DFT results

Within HSE06, Mn incorporated on the Hf sublattice in ordered Hf0.5Zr0.5O2 (space group P2_1) (chemically ordered alloy) (remark: less sure for a partly filled d or f shell; the host's gap may be too narrow; this method missed its lab check) is found to have a transition level above valence band (+1/0) of 0.88 eV, a transition level below conduction band (+1/0) of 4.85 eV, a transition level above valence band (0/-1) of 1.79 eV, a transition level below conduction band (0/-1) of 3.94 eV, a transition level above valence band (-1/-2) of 2.72 eV and a transition level below conduction band (-1/-2) of 3.01 eV.
A defect pair of an interstitial F atom and vanadium incorporated on the Si sublattice in 4H-SiC (lowest-energy configuration for each charge state) was studied in HSE06 (remark: not checked against measurements), where its transition level above valence band (-1/-2) equals 2.37 eV, its pressure coefficient of the transition level's height above the valence band (-1/-2) equals 15 meV/GPa and its pressure coefficient of the transition level's depth below the conduction band (-1/-2) equals -13 meV/GPa.
K incorporated on the Hf sublattice in 1T-HfS2 (space group P-3m1) was studied in r2SCAN+rVV10 with HSE06 band edges (remark: a lower state may be missing), where its transition level above valence band (-1/-3) equals 0.85 eV and its transition level below conduction band (-1/-3) equals 1.00 eV.
A defect pair of Y incorporated on the Hf sublattice and Si incorporated on the Hf sublattice in HfO2 (space group Pca2_1) (lowest-energy configuration for each charge state) was studied in HSE06 (remark: the pair may not be bound; not checked against measurements), where its transition level above valence band (-1/-3) equals 5.23 eV, its pressure coefficient of the transition level's height above the valence band (-1/-3) equals 21 meV/GPa and its pressure coefficient of the transition level's depth below the conduction band (-1/-3) equals -13 meV/GPa.